Crystal, Symmetry, System, Theory, Remark, Highest phonon wavenumber at q = 0 (without LO–TO splitting) [cm-1], expt.
ordered Mg0.5Hg0.5S, "R3m, no. 160", -0.8% uniaxial strain along [11-20], LDA, without LO-TO splitting, 343, -
Cu3CdO4, "Pm, no. 6", -, MACE-MPA-0 (machine-learned potential), without LO-TO splitting, 441, -
ZnCuO2, "P3m1, no. 156", -, MACE-MPA-0 (machine-learned potential), without LO-TO splitting, 498, -
ordered Cs0.25K0.75Cl, "Pm-3m, no. 221", +1.6% biaxial strain in the (001) plane, PBE, without LO-TO splitting, 162, -
ordered InP0.5As0.5, "P3m1, no. 156", +2% biaxial strain in the (0001) plane, GFN1-xTB (tight binding), without LO-TO splitting, 340, -
PdLi2Br4, "P4/mmm, no. 123", -, PBE, without LO-TO splitting, 265, -
ordered Sc0.5In0.25Al0.25N, "P2/m, no. 10", -, LDA, without LO-TO splitting, 697, -
HfSi3O8, "Cmmm, no. 65", -, PET-OMat-S (machine-learned potential), without LO-TO splitting, 890, -
TiO2, "Fd-3m, no. 227", -, PBEsol, without LO-TO splitting, 990, "TiO2 (rutile, P42/mnm): highest zone-centre phonon = 826 cm⁻¹ (Raman-active B2g mode)"
Ta2AsP, Imm2, +1.5% uniaxial strain along [010], PBE, without LO-TO splitting, 376, -
SmY2O4Cl, P4/mmm, -, SevenNet-0 (machine-learned potential), without LO-TO splitting, 524, -
RuPtCoTi, "Pmmm, no. 47", -, PBE, without LO-TO splitting, 237, -
HfSnGe2O8, Cmm2, -, MACE-MPA-0+D3(BJ) (machine-learned potential), without LO-TO splitting, 796, -
ordered Ge0.375Si0.625, "Amm2, no. 38", +3% biaxial strain in the (001) plane, GFN1-xTB (tight binding), without LO-TO splitting, 409, -
ordered Sr0.5Ca0.5SnO3, "Imm2, no. 44", -, PBE+U, without LO-TO splitting, 673, -
Ni3Rb2S4, "Fmmm, no. 69", -1.5% uniaxial strain along [010], PBEsol, without LO-TO splitting, 383, -